Q: What does r2SCAN with HSE06 band edges give for a S_P center in BaGe2P2 (P42mc) (under the most favorable growth conditions for the defect)?
A: The defect formation energy with E_F halfway between the VBM and CBM is 1.26 eV.